PBEsol on HSE06 geometries gives C_{Al} in aluminum nitride (charge 0, spin 1/2, about Cs symmetry, nucleus: Al with 4 N at 1.87 to 2.03 Å, 3.15 Å from the atom with the most spin) (remark: the isotropic part lacks core polarization) an a_iso(²⁷Al) of 96.3 MHz and a ²⁷Al dipolar hyperfine coupling b (A∥ = a_iso + 2b) of 4.77 MHz.